## Br-doped InGaZnO4 (R3m, 1.56% of O sites, 7.7×10²⁰ cm⁻³), Ga/Zn layer-ordered crystal, charge-neutral dopants repeated periodically, Ga_1Zn_3-coordinated site, cell at the pristine-host r2SCAN lattice, spin-orbit omitted
r2SCAN results
remark: the same calculation in HSE06 missed its lab check
calculated change in the band gap on doping (between the host-like band edges): 0.072 eV

## Si (Fd-3m), interstitial Ta at the Frank partial of vacancy type, Burgers vector 1/3⟨111⟩, line along ⟨110⟩, fault plane (111), core structure: 5/7 ring, with every atom fourfold, one defect per 15.4 Å of line
r2SCAN results
remark: this method missed its lab check
binding energy to the dislocation (positive if they attract, Fermi level 0.15 eV above the valence band): 1.62 eV
binding energy to the dislocation (positive if they attract, Fermi level 0.54 eV above the valence band): 1.66 eV

## BCl3 adsorbed on the bare W2N(001) surface (tetragonal, β-Mo2N structure), molecular adsorption, coverage 0.68 nm⁻²
r2SCAN+rVV10 results
remark: the surface is metastable, as it has a lower form
net Bader charge on the adsorbate: -1.00 e
work function change on adsorption: 0.48 eV

## a single Ta adatom on Cu(100) under 1.5% of biaxial compression
r2SCAN+rVV10 results
remark: functionals disagree on its spin
energy change on exchange with a surface atom: -1.448 eV

## amorphous gallium-zinc oxide (1:5 Ga:Zn), O atom (bonded to 4 Zn; 2.57 Å from the defect) at an O vacancy holding two H (charge 0; as two H on metals; the missing O was bonded to 4 Zn; nearest metals Zn at 2.0 Å, Zn at 2.1 Å, Zn at 2.4 Å, Zn at 2.8 Å and Zn at 2.9 Å)
LAK on r2SCAN geometries results
remark: such values missed their lab check; a learned potential made the glass; includes a lasting rearrangement of the glass
quadrupole coupling C_Q of ¹⁷O: 2.27 MHz

## monoclinic zirconium oxide (P21/c, monoclinic), defect pair of a Zr-site vacancy and Nb incorporated on the Zr sublattice, most stable geometry for each charge state
r2SCAN results
remark: not checked against measurements
lowest principal value of the elastic dipole (positive if it expands the crystal) (charge -3, Fermi level at the valence band top): -2.7 eV
middle principal value of the elastic dipole (positive if it expands the crystal) (charge -3, Fermi level at the valence band top): 0.0 eV
highest principal value of the elastic dipole (positive if it expands the crystal) (charge -3, Fermi level at the valence band top): 12.6 eV

## perovskite SrZrO3 with 1 Mg substituting for Zr and 1 O vacancy per 8 formula units, stress-free P1 cell, most stable ordering found, pseudocubic frame with a ≤ b ≤ c
LDA results
remark: not checked against measurements; includes local shifts around the defects
mean polar displacement of Zr along a: 0.038 Å
mean polar displacement of Zr along b: 0.015 Å
mean polar displacement of Zr along c: 0.007 Å
ionic polarization from formal charges: 4.6 μC/cm²

## freestanding WSe2 monolayer with adsorbed Si2H6, molecular adsorption, coverage 0.66 nm⁻²
HSE06-D3//r2SCAN+rVV10 results
remark: not checked against measurements
adsorption energy (negative if bound): -0.55 eV

## Mo(110) with no preadsorbed species, band of the antisymmetric deformation of CH3 bonded to Ga and Mo (the higher in wavenumber of 2 such; one mode per cell) at the reacting site after the step GaMe3 → GaMe2* + Me*, computational cell 1.1 nm² in area
r2SCAN+rVV10 results
remark: such values missed their lab check in r2SCAN+rVV10; the product may have lower forms
harmonic wavenumber: 1416 cm-1
harmonic wavenumber with D in place of H: 1029 cm-1

## m-WO3(001), clean before modification, with 0.9 O nm⁻² converted to 2 F each, reaction O(surface) + 2 HF(g) → 2 F(surface) + H2O(g), periodic surface cell, 1.08 nm² in area
rev-vdW-DF2//r2SCAN+rVV10 results
remark: not checked against measurements
mean reaction energy (from zero up to this coverage): -0.73 eV

## a-InGaZnO (In:Ga:Zn = 4:1:1), Zn atom (bonded to 4 O at 1.86 to 2.04 Å), defect-free quenched configuration #6
r2SCAN results
remark: such values missed their lab check; a learned potential made the glass
quadrupole coupling C_Q of ⁶⁷Zn: -26.0 MHz
field-gradient asymmetry η: 0.38

## hafnium dioxide (HfO2) (Pca21, orthorhombic), defect pair of Sr incorporated on the Hf sublattice and N incorporated on the O sublattice, charge 0, spin 1/2, on the O site with 3 Hf at a mean 2.10 Å, about C1 symmetry, nucleus: Sr with 7 O at 2.34 to 2.92 Å and 1 N at 2.71 Å, part of the defect, 2.71 Å from the atom with the most spin
PBEsol on HSE06 geometries results
remark: the electron may be partly the host's own
quadrupole coupling eQVzz/h of ⁸⁷Sr: 81.8 MHz
net spin on the atom (in its Voronoi cell): 0.003 electrons

## MoP(PF3)4* dissociation to MoP(PF3)3* + PF3* on β-Mo2N(001) (Mo/N termination)
RPBE//rev-vdW-DF2 results
remark: this method puts whole depositions too far uphill; a pose with a barely broken bond is lower
reaction energy (each species adsorbed separately): -1.43 eV

## pre-reactive complex for gas-phase ligand exchange between GaH2(C2H5) and BH3 to form GaH3 and BH2CH2CH3, spin multiplicity 1
ωB97X-D3(BJ) results
entropy at 298 K and 1 bar relative to the separated reactants: -152.5 J/(mol K)
Ga-B distance (additional bond between the two reactants): 2.20 Å
Ga-B Mayer bond order (additional bond between the two reactants): 0.34
H-B distance (additional bond between the two reactants): 1.29 Å
H-B Mayer bond order (additional bond between the two reactants): 0.53
total Hirshfeld charge on the first reactant's atoms: 0.23 e

## gas-phase oxidative addition Ru(CH3)Cp(CO) + CH3OH → RuH(CH3O)(CH3)Cp(CO)
transition-state theory with Eckart tunneling on ωB97M-V//ωB97X-D3(BJ) results
remark: this method missed its lab check on rates; may be far slower at low pressure
log10 of the reaction probability per collision (100 °C, high-pressure limit): -11.6
log10 of the reaction probability per collision (200 °C, high-pressure limit): -10.5
log10 of the reaction probability per collision (300 °C, high-pressure limit): -9.7
log10 of the reaction probability per collision (400 °C, high-pressure limit): -9.1

## antiferrodistortive strontium titanium oxide, Hg incorporated on the Ti sublattice, μ_tot(q = 0) = 0 μB, μ_tot(q = -1) = 1 μB, q = 0 in a metastable atomic configuration
r2SCAN results
remark: one charge is never the lowest (negative U); depends on the cell's size; may include a distortion of the host itself; such values missed their lab check
emission width at 0 K (electron capture at charge 0): 0.57 eV